Crystal, Space group, System, Theory, Remark, Result
non-crystalline HfO2 with 6.7 surface OH groups per square nanometer, -, "reaction O-H* + Hf(NMe2)4 → O-Hf(NMe2)3* + HNMe2 (Hf(NMe2)4 = tetrakis(dimethylamido)hafnium), A = 1.19 nm² per cell", optB88-vdW//r2SCAN+rVV10, r2SCAN+rVV10 missed its lab check on barriers; a lower path may exist; includes a rearrangement of the surface; one patch of a glass that a learned potential made, energy barrier with respect to the adsorbed state 0.02 eV
vacant O site in amorphous In–Ga–Zn oxide (In:Ga:Zn = 2:1:3), -, -, HISS, "a learned potential made the glass; not checked against measurements; some of its traps are shallow in r2SCAN, and may ionise in a larger cell", "sample-to-sample standard deviation of the +2/0 charge-state transition level, between the ground-state sites of each charge 0.20 eV"
"HexSH adsorbed on Si0.5Ge0.5(100)-(2×1), with one H on each dimer atom", -, molecularly adsorbed at 0.82 per nm², r2SCAN+rVV10, not checked against measurements; one random arrangement of the alloy, "energy of adsorption, negative when adsorption is favorable -0.51 eV"
gaseous SiCl3(StBu)⁺, -, "doublet, cation of: (tert-butanethiolato)trichlorosilane", ωB97X-D3(BJ), -, Hirshfeld atomic charge of Si 0.37 e; partial charge per Cl atom (Hirshfeld) 0.00 e; Hirshfeld charge on the tert-butanethiolato ligand 0.62 e; Hirshfeld ρ_s(Si) 0.03; Hirshfeld spin density on each chlorine atom 0.00; Hirshfeld spin population on the tert-butanethiolato ligand 0.92
thermal ALD of IrSi on Si-terminated IrSi(011) (b < a < c setting) using IrF6 followed by Si2H6, -, "doses: 10 Pa for 2 s then 100 Pa for 10 s, with 5 s purges", a mean-field microkinetic model on optB88-vdW//rev-vdW-DF2 (worse than guessing on published processes), "this model missed its lab check; saturation is unsure, as dense layers rebuild the surface; self-limited growth, off the film's composition; the amount may depend on the film's assumed reach", net Ir deposition per ALD cycle at 400 °C 16 atoms/nm²; net Si deposition per ALD cycle at 400 °C 27 atoms/nm²
m-ZrO2 (space group P21/c) with uncompensated oxygen vacancies at 1.56% of oxygen sites, -, fully relaxed Zr32O63 supercell, PBEsol, not checked against measurements, shortest axis of the pseudocubic unit cell 5.126 Å; intermediate pseudocubic lattice constant 5.215 Å; largest pseudocubic lattice parameter 5.284 Å
the gas-phase reaction W(NEtMe)6 → W(NEtMe)5 + NEtMe, -, -, PBE0-D3(BJ), not checked against measurements, "bond-breaking enthalpy at 298 K 189.0 kJ/mol; ΔrS(298 K, 1 bar) 255 J/(mol K)"
the aqueous cleavage of the Si-C bond of Si(CH3)2(OH)-CH3 (a cluster model of a low-k organosilicate) by HF2⁻, -, "3 further explicit waters, etchant at 1 mol/L, direct path with no adduct", LC-ωPBE-D3(BJ)/SMD//B3LYP-D4, this method missed its lab check, "G(reactant complex) − G(separated reactants) at 25 °C 25.3 kJ/mol; Gibbs energy of the transition state relative to the separated reactants (Si-F forms, Si-C breaks and H transfer, 25 °C) 172.5 kJ/mol; ΔG of the product complex vs. separated reactants (25 °C) -75.2 kJ/mol"
solution-phase reaction Si(OH)3(OCH2CH3) + H2O → CH3CH2OH + Si(OH)4 (solvent: water), -, "undissociated solutes at 1 mol L⁻¹ in pure water, no explicit solvent molecules", ωB97M-V/SMD//B3LYP-D4, checked against only a few measurements, reaction Gibbs energy Δ_rG at 25 °C -9.4 kJ/mol; change in electronic energy on reaction 1.7 kJ/mol
Ta(HCl)(NH2)Cl* dissociation into Ta(NH2)Cl* + HCl* on the nitrogen-terminated (10-11) surface of ε-TaN, -, -, rev-vdW-DF2, this method missed its lab check; a reactant or product has no intact minimum; further bonds break past the saddle, activation energy (E_a) relative to the adsorbed reactant state 0.52 eV
trigonal LaAl2Ge2, P-3m1, r2SCAN-relaxed structure, PBEsol + Boltzmann transport with a constant mean free path, not checked against measurements, "transverse orbital magnetoresistance ratio averaged over three axes for field times mean free path of 100 T nm 0.79 %; transverse orbital magnetoresistance ratio averaged over three axes for field times mean free path of 1000 T nm 37 %; longitudinal Lorentz-force magnetoresistance Δρ/ρ_0 (three-axis mean, B × mean free path = 100 T nm) 0.55 %; longitudinal Lorentz-force magnetoresistance Δρ/ρ_0 (three-axis mean, B × mean free path = 1000 T nm) 27 %"
surface reaction MoO2F2* + Si* ⟶ MoO2F* + SiF* on the Mo(110) slab, -, -, harmonic transition-state theory on RPBE//rev-vdW-DF2, -, "log10 of the forward rate coefficient in s⁻¹ per surface site at 200 °C, for unit coverages of the reactants 7.7; log10 of the forward rate coefficient in s⁻¹ per surface site at 300 °C, for unit coverages of the reactants 8.6; log10 of the forward rate coefficient in s⁻¹ per surface site at 400 °C, for unit coverages of the reactants 9.2; base-10 logarithm of the per-site reverse rate constant in s⁻¹ at 300 °C and unit coverages 2.5"
the sublimation 1/3 Ga3(CH4N)3H6(s) → GaCH6N(g) (CH4N has SMILES C[NH-]), -, "molecular crystal, space group Pna21, 4 formula units per primitive cell", r2SCAN-D4//rev-vdW-DF2, the same calculation in rev-vdW-DF2 missed its lab check on differences between like compounds, "ΔE_sub (static, no vibrations) 148.0 kJ/mol; estimated sublimation enthalpy ΔH_sub at 298 K (static ΔE_sub − 2RT) 143.1 kJ/mol"
"NH2* -> NH* + H* on δ-Ni2Si(100) with Ni termination, in the b < a < c setting", -, -, r2SCAN+rVV10//rev-vdW-DF2, the same calculation in rev-vdW-DF2 missed its lab check, activation energy (E_a) relative to the adsorbed reactant state 1.62 eV
MoO2I2 + SiH2Cl2 → MoO2ClI + SiH2ClI (gas-phase ligand exchange), -, -, PW6B95-D3(BJ)//ωB97X-D3(BJ), not checked against measurements, "ΔH‡ (298 K, singlet path, vs. separated reactants) 98.0 kJ/mol"
bare rutile SnO2(110), -, "reaction SiMe3(NMe2) → SiMe3* + NMe2* (dissociative adsorption), A = 1.29 nm² per surface cell", rev-vdW-DF2//r2SCAN+rVV10, not checked against measurements; sensitive to the slab's thickness, E_ads of the unreacted molecule (negative = bound) -1.44 eV
gas-phase oxidative addition Ir(MeCp) + H2O → IrH(MeCp)(OH), -, -, transition-state theory with Eckart tunneling on CCSD(T)//ωB97X-D3(BJ), "the same calculation in ωB97M-V missed its lab check on rates; needs a change of spin, so may be far slower; overstated, as the saddle lies below the reactants; may be far slower at low pressure; strong spin-orbit coupling is left out; its basis overbinds saddles with such heavy atoms, so the barrier is probably too low", common logarithm of the limiting high-pressure second-order rate constant in cm³/(molecule·s) at 100 °C via the singlet pathway -9.3; common logarithm of the limiting high-pressure second-order rate constant in cm³/(molecule·s) at 200 °C via the singlet pathway -9.2; common logarithm of the limiting high-pressure second-order rate constant in cm³/(molecule·s) at 300 °C via the singlet pathway -9.2; common logarithm of the limiting high-pressure second-order rate constant in cm³/(molecule·s) at 400 °C via the singlet pathway -9.3
cubic TiN, Fm-3m, "isolated [110] nanowire with a diameter of 1.21 nm, made, 36 atoms per unit cell, composition Ti18N18, T = 300 K, transport along the wire axis", PBEsol on rescaled r2SCAN geometries, not checked against measurements, ballistic Landauer conductance 5.47 G₀; ballistic conductance per unit area 0.376 ×10¹⁵ S/m²; ballistic conductance per unit area relative to bulk 0.297; fraction of bulk conductivity at the same constant scattering time 0.104; fraction of the ballistic conductance carried by the more conductive spin channel 51 %
reaction Ni(iPr-dad)* → Ni* + iPr-dad* on Si-terminated NiSi2(111), -, "iPr-dad: 1,4-diisopropyl-1,4-diazabutadiene", harmonic transition-state theory on optB88-vdW//rev-vdW-DF2, "the same calculation in rev-vdW-DF2 missed its lab check on barriers; the saddle has no imaginary mode on a rigid slab; the barrier may be too low, as DFT didn't follow the whole path", base-10 logarithm of the forward reaction rate constant in s⁻¹ at 200 °C 6.3; base-10 logarithm of the forward reaction rate constant in s⁻¹ at 300 °C 7.4; base-10 logarithm of the forward reaction rate constant in s⁻¹ at 400 °C 8.1; base-10 logarithm of the per-site reverse rate constant in s⁻¹ at 300 °C and unit coverages 3.6
cubic SrTiO3, Pm-3m, N on O's site, r²SCAN, -, QTAIM charge of the N atom with the defect in the +3 charge state -0.21 e; QTAIM charge of the N atom with the defect in the +2 charge state -0.56 e; QTAIM charge of the N atom with the defect in the -1 charge state -1.56 e
cubic Mo3Al, Pm-3n, "isolated 0.46 nm thick (111) slab, 7 atomic layers, Al-terminated on both sides, T = 300 K, transport along [10-1]", RPBE on rescaled r2SCAN geometries, not checked against measurements, width-normalized ballistic conductance 2.48 G₀/nm; ballistic conductance per unit area 0.410 ×10¹⁵ S/m²; ballistic conductance per unit area relative to bulk 0.838; fraction of bulk conductivity at the same constant scattering time 0.309
H2S on Si(111) whose top Si atoms each carry one CH3, -, molecularly adsorbed at 0.87 per nm², ωB97M-V//r2SCAN+rVV10, not checked against measurements, "energy of adsorption, negative when adsorption is favorable -0.14 eV"
"cleavage of the Zn–O bond of the Zn(OH)(H2O)2–OGa(OH)2(H2O) cluster by HF in aqueous solution (model of In, Ga, Zn or Sn oxide, e.g. IGZO or ITO)", -, "3 additional explicit H₂O, etchant at 1 mol L⁻¹, path starting with binding of the new group at the metal center", ωB97M-V/C-PCM//B3LYP-D4, "this method missed its lab check; the change with temperature is unreliable; the metal has fewer neighbors than in many solids, so may react far more easily than its film; the metal may hold too few waters; ωB97M-V's barriers on metals are below measured ones; forms with a further bridge, which can be much lower, were left out", log10 of the per-bond transition state theory rate in s⁻¹ at 80 °C in 1 M etchant 10.0
a-Ga-Zn-O (Ga:Zn = 5:1) containing an H_i defect, -, site-averaged, r²SCAN, "a learned potential made the glass; probably too shallow; leaves out levels buried in the valence band, so may be too shallow", "E_KS − E_CBM for the occupied H level, q = -1 -1.77 eV"
"free-standing α-Al2O3(01-12) thin film (corundum, R-3c, 8 cation layers)", -, "NH3 adsorbed on both surfaces at 1 per 24 Å² each, indexed to lattice parameters 4.8, 4.8 and 13.0 Å", r2SCAN+rVV10, not checked against measurements, diagonal component of the surface stress tensor along the 4.75 Å cell edge (tension positive) 0.02 N/m; surface stress perpendicular to the 4.75 Å cell edge (tensile positive) 0.74 N/m; magnitude of the surface stress f_xy (x along the 4.75 Å cell edge) 0.00 N/m
Ir(CH2CHCH2)(CO)2* dissociation into Ir(CH2CHCH2)(CO)* and CO* on Ir(111), -, -, rev-vdW-DF2, this method missed its lab check, activation energy (E_a) relative to the adsorbed reactant state 0.28 eV
TiCp2Cl2 adsorbed on bare Cu(111), -, "coverage 1.14 per nm², intact", rev-vdW-DF2, -, d_min(Cl_ads-Cu_surf) 2.55 Å
V_O in a stack of (010) m-HfO2 between W(110) electrodes, -, "distance to the outermost electrode plane 1.3 Å, interface 2, neighbours: 1 Hf, 3 W, sheet density 9.4×10¹³ cm⁻²", PBEsol, one site in one model, electrons donated by the defect to the electrode (Bader) 0.92
pre-reactive complex in the gas-phase reaction of MoO2Br2 with SiF(OSiH3)3 to give MoO2BrF and SiBr(OSiH3)3, -, singlet; second reactant: a molecular model of a fluoride; surface modeled: silica, PBE0-D3(BJ)//ωB97X-D3(BJ), not checked against measurements, ΔH_298 with respect to the isolated reactants -30.2 kJ/mol
hydroxylated monoclinic ZrO2(-111) with 4.5 bridging OH nm⁻², -, "reaction O-H* + MoCl5 → O-MoCl4* + HCl at a full inhibitor layer of butanethiol (bound by BuSH + OH* → C4H9S* + H2O; 3.0 per nm²), A = 1.33 nm² per cell", optB88-vdW//r2SCAN+rVV10, "not checked against measurements; from a constrained structure, not a true saddle", "ΔE‡ relative to the separated reactants -0.56 eV; energy barrier with respect to the adsorbed state 1.84 eV; change in transition-state energy on inhibition, inhibited minus uninhibited, most favourable site on each surface 1.32 eV"
fluorite CaF2, -, O_{F}, r2SCAN with HSE06 band edges, such peaks were too low in GaN; this method missed its lab check on levels, emission peak energy for radiative electron capture in charge state 0 3.32 eV
amorphous In-Ga-Zn oxide (In:Ga:Zn = 3:1:1), -, "O atom (neighbours In at 2.11 Å (which has 6 O), In at 2.13 Å (6 O), In at 2.19 Å (6 O), In at 2.37 Å (6 O)), defect-free, quenched sample 3", LAK ΔSCF on r2SCAN geometries, not checked against measurements; a learned potential made the glass, ΔBE(O 1s) relative to the O mean in the defect-free film -0.23 eV